Computed values

transition-state theory on RPBE//r2SCAN+rVV10 run on otherwise H-covered Si(001)-2×1 with rebonded SB steps, reaction Si2H6(g) → SiH3* + SiH3* (dissociative adsorption) at two neighbouring rebonded atoms at a step's foot (bare Ge and bare Ge), 4.73 nm² cell (remark: r2SCAN+rVV10 missed its lab check on barriers) finished: decadic logarithm of the rate per available site in 1/s, from the gas phase over the barrier, at 1 Torr and 400 °C = -2.7, decadic logarithm of the rate per available site in 1/s, from the gas phase over the barrier, at 1 Torr and 600 °C = -1.6, decadic logarithm of the rate per available site in 1/s, from the gas phase over the barrier, at 1 Torr and 800 °C = -0.9, decadic logarithm of the rate per available site in 1/s, from the gas phase over the barrier, at 1 Torr and 1000 °C = -0.4
transition-state theory on HSE06-D3(BJ)//r2SCAN+rVV10 with a ωB97M-V cluster correction run on otherwise H-terminated Si(110), reaction Si2Cl6(g) → Si2Cl5* + Cl* (dissociative adsorption) at two bonded surface atoms (bare Si and bare Si), 1.25 nm² cell (remark: r2SCAN+rVV10 missed its lab check on barriers) finished: decadic logarithm of the rate of passage over the barrier (s⁻¹ per empty site) starting from gas at 1 Torr and 400 °C = 1.1, decadic logarithm of the rate of passage over the barrier (s⁻¹ per empty site) starting from gas at 1 Torr and 600 °C = 1.0, decadic logarithm of the rate of passage over the barrier (s⁻¹ per empty site) starting from gas at 1 Torr and 800 °C = 0.9, decadic logarithm of the rate of passage over the barrier (s⁻¹ per empty site) starting from gas at 1 Torr and 1000 °C = 0.9, common logarithm of the rate coefficient in s⁻¹ for reaction from the adsorbed state at T = 400 °C = 9.4, common logarithm of the rate coefficient in s⁻¹ for reaction from the adsorbed state at T = 600 °C = 10.0
transition-state theory on rev-vdW-DF2//r2SCAN+rVV10 run on α-quartz SiO2(0001) with 9.7 geminal silanols per nm², etch step (*O)SiF3 + HF(g) → *OH + SiF4(g) (HF breaking the last Si-O back bond; once the site has reacted with 1 HF), 1.44 nm² cell (remark: r2SCAN+rVV10 missed its lab check on barriers; a higher saddle may lie on the way) finished: log10 of the rate in s⁻¹ at which a free site reacts over the barrier with the gas at 1 Torr, 25 °C = -15.1, log10 of the rate in s⁻¹ at which a free site reacts over the barrier with the gas at 1 Torr, 250 °C = -8.0, log10 of the rate in s⁻¹ at which a free site reacts over the barrier with the gas at 1 Torr, 600 °C = -4.1, log10 of the unimolecular rate constant in s⁻¹ at 25 °C, adsorbed state to transition state = -12.3, log10 of the unimolecular rate constant in s⁻¹ at 250 °C, adsorbed state to transition state = -2.1, log10 of the unimolecular rate constant in s⁻¹ at 600 °C, adsorbed state to transition state = 3.4
transition-state theory on ωB97M-V//r2SCAN+rVV10 run on vicinal 4H-SiC(000-1) surface with bilayer steps and H termination, reaction NH3(g) + H* → NH2* + H2(g) (exchange with a surface group; the two bonds swap partners) at a surface Si atom at a step's edge, 2.62 nm² cell (remark: not checked against measurements) finished: decadic logarithm of the rate per available site in 1/s, from the gas phase over the barrier, at 1 Torr and 1100 °C = -5.3, decadic logarithm of the rate per available site in 1/s, from the gas phase over the barrier, at 1 Torr and 1350 °C = -3.7, decadic logarithm of the rate per available site in 1/s, from the gas phase over the barrier, at 1 Torr and 1600 °C = -2.6
transition-state theory on HSE06-D3(BJ)//r2SCAN+rVV10 with a CCSD(T) cluster correction run on NH2/NH-terminated β-Si3N4(0001) (6.0 NH2/nm², 6.0 NH/nm²), etch step (*N)2(*NH)SiF + H2O(g) → (*N)2SiF(OH)···*NH2 (H2O adding across the Si-N back bond (to *NH); biaxially strained by -4%), 1.38 nm² cell (remark: r2SCAN+rVV10 missed its lab check on barriers) finished: log base 10 of the number of barrier crossings per second per open site from the gas at 25 °C and 1 Torr = -26.6, log base 10 of the number of barrier crossings per second per open site from the gas at 250 °C and 1 Torr = -14.5, log base 10 of the number of barrier crossings per second per open site from the gas at 600 °C and 1 Torr = -8.0, common logarithm of the rate coefficient in s⁻¹ for crossing the barrier from the adsorbed state at 25 °C = -22.9, common logarithm of the rate coefficient in s⁻¹ for crossing the barrier from the adsorbed state at 250 °C = -8.4, common logarithm of the rate coefficient in s⁻¹ for crossing the barrier from the adsorbed state at 600 °C = -0.7
transition-state theory on HSE06-D3(BJ)//r2SCAN+rVV10 run on H-terminated Ge(001)-(2×1) except at the reaction site, reaction H2O(g) → OH* + H* (dissociative adsorption) at the two atoms of one dimer (bare Ge and bare Ge), 2.56 nm² cell (remark: r2SCAN+rVV10 missed its lab check on barriers) finished: decadic logarithm of the rate per available site in 1/s, from the gas phase over the barrier, at 1 Torr and 300 °C = 0.3, decadic logarithm of the rate per available site in 1/s, from the gas phase over the barrier, at 1 Torr and 400 °C = 0.6, decadic logarithm of the rate per available site in 1/s, from the gas phase over the barrier, at 1 Torr and 500 °C = 0.8, log10 of the rate coefficient in s⁻¹ for crossing the barrier out of the adsorbed state at 300 °C = 6.1, log10 of the rate coefficient in s⁻¹ for crossing the barrier out of the adsorbed state at 400 °C = 6.9, log10 of the rate coefficient in s⁻¹ for crossing the barrier out of the adsorbed state at 500 °C = 7.5